DFT results

InSe, 2D sheet / HSE06@PBE / computed E_g: 2.01 eV
NaSbSeTe in R3m / WC / computed E_g: 0.73 eV
Na2ZnSe2 in Ibam, lattice parameters set to Na2ZnS2 values / LDA / reciprocal of the direction-averaged inverse hole effective mass: 0.424 mₑ
rock-salt LuS in Fm-3m / PBEsol / compression modulus: 114 GPa
Pb4HgS5 in I-4m2 / PBE (remark: doubtful) / effective mass of electrons: 0.59 mₑ
La2ScInO6 in P4/mmm / PBEsol / ρ: 6.537 g/cc / average nearest-neighbor distance: 2.191 Å / lattice constant a: 4.080 Å / unit-cell parameter c: 8.143 Å / mean distance between the indium site and the 6 closest atoms: 2.052 Å
GeBiSb3Te7 in P3m1 / r²SCAN+rVV10 / lattice constant a: 4.292 Å / unit-cell parameter c: 24.16 Å / ρ: 6.636 g/cc / average nearest-neighbor distance: 3.017 Å
Mo7CrN8 in Pmm2 / PBEsol / longest Mo bond length in the first coordination shell: 2.209 Å
2H-WSe2 in P63/mmc / PBEsol / computed E_g: 0.98 eV [experimental value: band gap = 1.2 eV (indirect)]
InAl2AsSb2 in Cm / r²SCAN+SOC / reciprocal of the direction-averaged inverse hole effective mass: 0.149 mₑ
Na2PdC2 in P-3m1, -2% biaxial strain in the (0001) plane / PBEsol / volume: 17.3 A^3/atom
CdF2, 2D sheet, +2% equibiaxial in-plane strain / r²SCAN (remark: doubtful) / reciprocal of the direction-averaged inverse hole effective mass: 1.926 mₑ
Cr2WMoN4 in Cm / PET-OMat-S (machine-learned potential) / G_VRH: 190.3 GPa / VRH Young's modulus: 474.4 GPa / ν_H: 0.246 / polycrystalline longitudinal sound velocity: 7.557 km/s / transverse sound velocity v_t of the polycrystalline aggregate: 4.386 km/s / Debye temperature Θ_D from the average sound velocity: 690.9 K
Mg5Se4Te in I-4m2 / revPBE+D3(BJ) / reciprocal of the direction-averaged inverse hole effective mass: 0.700 mₑ
cubic LaAlO3 in Pm-3m / MACE-MPA-0 (machine-learned potential) / relative energy vs. the R-3c polymorph: 7.03 meV per atom
Ga3PAs2 in P3m1 / PBE / formation energy from the elements: -0.36 eV atom⁻¹